With r²SCAN, we obtain for a (120)-oriented ScInN2 surface (space group Pmc2_1) a surface energy of 1.59 J/m2.

With r²SCAN, we obtain for Sc2Ag3 (space group I4/mmm) (wavelength: 633, thickness: 10) a least plasma energy over polarisations of 4.05 eV, a ratio of the second-greatest to the greatest of the three principal plasma energies of 1, a reflectance at 633 nm of 48 %, a plasmonic quality −ε1/ε2 at 633 nm of 0.06, a lightness L* of 73 and a redness a* of 1.